First-principles data

r2SCAN+rVV10 gives the Ru/o-Hf0.5Zr0.5O2/Ru stack in short circuit ((111)-oriented Pca2_1 film, (0001)-oriented metal) (6 cation planes thick, ordered alloy, hcp Ru strained to fit the film, abrupt single-domain model, polarization counted from cubic fluorite, polarized from bottom to top, with one added O atom just above cation plane 4 from the bottom (by its place in the cubic fluorite), one per 45 Å², neutral cell, planes counted from the interface that the polarization points away from) (remark: not checked against measurements; the added atom left the layer that it was put in) a layer-averaged cation Bader charge (cation layer 1) of 2.57 e, a layer-averaged cation Bader charge (cation layer 2) of 2.67 e, a layer-averaged cation Bader charge (cation layer 3) of 2.67 e, a layer-averaged cation Bader charge (cation layer 4) of 2.67 e, a layer-averaged cation Bader charge (cation layer 5) of 2.67 e and a layer-averaged cation Bader charge (cation layer 6) of 2.57 e.
r2SCAN+rVV10 predicts that a shorted FeCAP made of (001)-oriented Pca21 Hf0.5Zr0.5O2 and (100)-oriented, oxygen-terminated RuO2 electrodes (8 cation planes thick, ordered alloy, rutile RuO2 strained to fit the film, abrupt single-domain model, polarization counted from cubic fluorite, with 1/2 O removed and 1/2 F added for each outermost cation at its top interface, polarized away from the top interface, planes counted from the interface that the polarization points away from) (remark: not checked against measurements) has a layer-averaged cation Bader charge (cation layer 1) of 2.67 e, a layer-averaged cation Bader charge (cation layer 2) of 2.67 e, a layer-averaged cation Bader charge (cation layer 3) of 2.67 e, a layer-averaged cation Bader charge (cation layer 4) of 2.67 e, a layer-averaged cation Bader charge (cation layer 5) of 2.67 e and a layer-averaged cation Bader charge (cation layer 6) of 2.67 e.